Computed values

With r2SCAN+rVV10, we obtain for trisilylamine adsorbed on bare Co(0001) (molecular adsorption, coverage 1.19 nm⁻²) (remark: at best metastable, as a reacted form is lower in r2SCAN+rVV10) a min. d(Si–Co), adsorbate Si to surface Co of 2.29 Å, a min. d(N–Co), adsorbate N to surface Co of 2.20 Å, a min. d(H–Co), adsorbate H to surface Co of 1.58 Å, a largest change in Si-H bond length on adsorption of 0.225 Å and a largest change in Si-N bond length on adsorption of 0.057 Å.